First-principles data

Compound	Case	Functional	Hirshfeld charge on As [e]	Hirshfeld atomic charge of each H [e]	Hirshfeld charge on Br [e]	Hirshfeld atomic spin population of arsenic	Hirshfeld spin density on each hydrogen atom	Hirshfeld atomic spin population of bromine
gaseous AsH2Br⁻	doublet, anion of: bromoarsine	ωB97X-D3(BJ)	-0.20	-0.06	-0.69	0.74	0.02	0.22